* ZnAg6Mg5 [Immm, #71]: r2SCAN electronic density of states at the Fermi level N(EF) 0.24 per eV per atom
* Rh4Tm3Ge13 [Pm-3n, #223]: r2SCAN electronic density of states at the Fermi level N(EF) 0.27 per eV per atom
* Ga2Ba3 [P63/m, #176]: r2SCAN electronic density of states at the Fermi level N(EF) 0.61 per eV per atom
* Ca2AgGa3 [Fmmm]: r2SCAN electronic density of states at the Fermi level N(EF) 0.41 per eV per atom
* Ga2Ir4MnCr [P4/mmm, #123]: r2SCAN electronic density of states at the Fermi level N(EF) 0.40 per eV per atom
* Ga4Co5Mn [P4/mmm, #123]: r2SCAN electronic density of states at the Fermi level N(EF) 0.35 per eV per atom
* Ir3Ca2Si5 [C2/c, #15]: r2SCAN electronic density of states at the Fermi level N(EF) 0.21 per eV per atom
* IrFe2Sc6 [Immm, #71]: r2SCAN electronic density of states at the Fermi level N(EF) 0.86 per eV per atom
* Zr3HfCN3 [Pm-3m, #221]: r2SCAN electronic density of states at the Fermi level N(EF) 0.29 per eV per atom
* IrMo3Nb4 [Pmmm, #47]: r2SCAN electronic density of states at the Fermi level N(EF) 0.66 per eV per atom
* Li3Pt2As [I41/amd]: r2SCAN electronic density of states at the Fermi level N(EF) 0.24 per eV per atom
* Pd7O8 [Pm-3, #200]: r2SCAN electronic density of states at the Fermi level N(EF) 0.30 per eV per atom
* ZnIr3Mg4 [I4/mmm, #139]: r2SCAN electronic density of states at the Fermi level N(EF) 0.25 per eV per atom
* Nb2ScC3 [Pnma, #62]: r2SCAN electronic density of states at the Fermi level N(EF) 0.24 per eV per atom
* YCe3La2N6 [C2/m, #12]: r2SCAN electronic density of states at the Fermi level N(EF) 0.56 per eV per atom
* AlGa2Co3 [P4/mmm, #123]: r2SCAN electronic density of states at the Fermi level N(EF) 0.30 per eV per atom
* Ag2Cu3Pd4 [C2/m, #12]: r2SCAN electronic density of states at the Fermi level N(EF) 0.42 per eV per atom
* ZnPtPd [Cm, #8]: r2SCAN electronic density of states at the Fermi level N(EF) 0.40 per eV per atom
* Rh4RuCr3 [I4/mmm, #139]: r2SCAN electronic density of states at the Fermi level N(EF) 0.75 per eV per atom
* Ga2Cu5Ni [P4/mmm, #123]: r2SCAN electronic density of states at the Fermi level N(EF) 0.37 per eV per atom
* Mo2O3F [Cmcm, #63]: r2SCAN+U electronic density of states at the Fermi level N(EF) 0.084 per eV per atom
* Zn3TaTi4 [P4/mmm, #123]: r2SCAN electronic density of states at the Fermi level N(EF) 0.60 per eV per atom
* WPd4Pt [P2/m]: r2SCAN electronic density of states at the Fermi level N(EF) 0.72 per eV per atom
* CoMo2VP4 [P-3m1, #164]: r2SCAN electronic density of states at the Fermi level N(EF) 0.44 per eV per atom